Computed values

Calculations on NaAg3Ru2(SO4)6 (P-1) with r²SCAN+U yield an atomic volume of 13.0 Å³ per atom.
With r²SCAN+U, we obtain for V5O12 (C2) an atomic volume of 15.2 Å³ per atom.
With r²SCAN, we obtain for LuZnGaO4 (P2/m) an atomic volume of 12.2 Å³ per atom.
Calculations on CaPdBi (Pnma) with r²SCAN yield an atomic volume of 24.2 Å³ per atom.
Calculations on Li2Mg6HfW3O18 (P3) with r²SCAN+U yield an atomic volume of 10.6 Å³ per atom.
With r²SCAN, we obtain for BaSc8As4Se6 (P21/m) an atomic volume of 23.6 Å³ per atom.
Calculations on SrAs (P-62m) with r²SCAN yield an atomic volume of 31.0 Å³ per atom.
With r²SCAN, we obtain for CaMgS2 (I41/amd) an atomic volume of 20.5 Å³ per atom.
With r²SCANh, we obtain for Zn4Be12PoSe15 (R3m) an atomic volume of 18.9 Å³ per atom.
With r²SCAN, we obtain for Sc2Ge (Pnma) an atomic volume of 20.2 Å³ per atom.
With r²SCAN+rVV10, we obtain for ordered Pb2Zr0.5Ti0.5O6 (P21/c) an atomic volume of 13.1 Å³ per atom.
Calculations on CuSi2N3 (Cmc21) with r²SCAN yield an atomic volume of 9.9 Å³ per atom.